Q: What does r2SCAN+rVV10 give for one CH4 molecule in borophosphosilicate glass with three B and two P to 14 Si (modelled as Si28B6P4O75) (at one cell's bottleneck, centred 2.88 Å from the nearest atom of the undisturbed glass, closest contact H to O 2.45 Å) (remark: not checked against measurements; the glass is a bond-switching model; bonds of the glass change; the gas only turns or shifts at the saddle; counted from a lower form of the glass)?
A: The permeation barrier (highest point on the lowest-barrier path through the glass, relative to the free gas) is 1.00 eV, the diffusion activation energy E_D (maximum along the most favourable pathway through the glass, measured from the most stable site) is 1.29 eV and the ΔE_ZPE for the barrier to permeation is 0.07 eV.

Task: estimate the HSE06 ΔSCF on r2SCAN+rVV10 geometries result for a surface O atom (bonded to 3 Hf, and to Si of the adsorbate; 1.3 Å below the adsorbate-free surface's top heavy atom) beside the adsorbed product of the step O-H* + Si(OEt)4 → O-Si(OEt)3* + EtOH on OH-terminated m-HfO2(-111) (terminal OH: 2.3 nm⁻², bridging OH: 2.3 nm⁻²) (0.76 nm⁻² coverage) (remark: its lab check passed, but had no case like this; the product may have lower forms).
Answer: O 1s core-electron binding energy (CEBE) from the adsorbate-free substrate's vacuum level on a scale anchored to one measured line 535.42 eV and O 1s binding energy shift relative to the substrate peak 0.22 eV

Q: What does scalar-relativistic CCSD(T) give for an isolated pair of neutral Ge and Br atoms (lowest electronic state found, classical scattering by the repulsive part of the potential, by centre-of-mass energy) (remark: not checked against measurements)?
A: The transport cross-section σ_tr at E = 100 eV is 4.08 Å², the transport cross-section σ_tr at E = 300 eV is 2.50 Å² and the transport cross-section σ_tr at E = 1000 eV is 1.39 Å².

Q: What does PBEsol on HSE06 geometries give for a regular Si-Si bond (charge 0; 1.4 Å into the Si0.75Ge0.25 from the interface; nearest its centre are Si at 1.1 Å, Si at 1.1 Å and O at 2.2 Å) in a stack of SiO2/Si0.75Ge0.25(001) system with the in-plane lattice parameter fixed to that of Si (remark: atoms' shifts narrowly missed their lab check; one small model of the interface; the alloy is an ordered stand-in; atoms move off their sites)?
A: The initial-state shift in the 2p binding energy of one silicon atom caused by the defect centered 2.9 Å away is 0.08 eV, the defect-induced Si 2p core-level binding energy shift (initial-state approximation, single atom at 3.2 Å from the defect centre, lower-valued of 2 groups there) is 0.04 eV, the defect-induced ΔE_B(Si 2p) (initial state, one atom 3.2 Å from the defect center, higher of 2 distinct values there) is 0.25 eV, the initial-state shift in the 2p binding energy of one silicon atom caused by the defect centered 3.4 Å away is 0.07 eV, the initial-state shift in the 1s binding energy of one oxygen atom caused by the defect centered 3.5 Å away is 0.25 eV and the initial-state shift in the 2p binding energy of one silicon atom caused by the defect centered 3.7 Å away is 0.12 eV.

Task: estimate the r2SCAN+rVV10 result for MeOH adsorbed on bare bixbyite In2O3(111) (undissociated, 0.56 molecules/nm²).
Answer: distortion energy of the surface on adsorption 0.07 eV, molecular deformation energy on adsorption 0.05 eV, interaction term of the adsorption energy, with adsorbate and surface in their deformed geometries -1.24 eV, nonlocal vdW term of the adsorption energy -0.18 eV, ΔZPE_ads 0.06 eV and highest harmonic wavenumber of the adsorbate 3155 cm-1

Task: estimate the ωB97M-V//ωB97X-D3(BJ) result for the gas-phase dissociative ionization e⁻ + COBr → CO⁺ + Br + 2 e⁻ (remark: not checked against measurements).
Answer: thermodynamic threshold (T = 0 K) 14.06 eV

Task: estimate the r2SCAN result for an O vacancy in amorphous In-Zn oxide (In:Zn = 1:5) (remark: a learned potential made the glass; not checked against measurements).
Answer: σ over sites of the lowest single-hop barrier for vacancy migration, charge +2 0.34 eV

Task: estimate the r2SCAN with HSE06 band edges + a polaron self-interaction correction result for Er substituting for Al in wurtzite AlN in P63mc, no. 186.
Answer: zero-phonon line (ZPL) for electron capture at q = +1 5.16 eV, structural relaxation energy after a defect of charge +1 captures an electron 0.63 eV, mean phonon energy ħω for electron capture at q = +1 72 meV, lower limit of the Huang-Rhys parameter for electron capture at q = +1 8.7, classical electron capture barrier ΔE_b (initial charge +1) 8.20 eV and emission bandwidth at room temperature for electron capture by a center of charge +1 0.53 eV